Computed values

At the hybrid DFT (HSE06) level, Zn incorporated on the Nb sublattice (Zn<sub>Nb</sub>) in WC-type niobium nitride (with 12.5% zinc) shows a near-Fermi-level density of states (DOS, window half-width ≈ 0.4 eV) of 0.290 states/eV per atom.
According to DFT (PBEsol), Ru incorporated on the Mo sublattice (Ru<sub>Mo</sub>) in C<sub>4</sub>MoNTi<sub>4</sub> (space group R-3m) (1 in every 4 substituted) has a near-Fermi-level density of states (DOS, window half-width ≈ 0.4 eV) of 0.306 states/eV per atom.
According to DFT (r2SCAN), neutral Ca on the Zn site (Ca<sub>Zn</sub>) in CaGa<sub>3</sub>Zn (space group I-4m2) (25-atom supercell) has a near-Fermi-level density of states (DOS, window half-width ≈ 0.4 eV) of 0.223 states/eV per atom.
At the hybrid DFT (HSE06) level, Ga incorporated on the As sublattice (Ga<sub>As</sub>) in As<sub>2</sub>InPd<sub>7</sub>Sb<sub>2</sub> (space group C2/m) (1 in every 8 substituted) shows a near-Fermi-level density of states (DOS, window half-width ≈ 0.4 eV) of 0.289 states/eV per atom.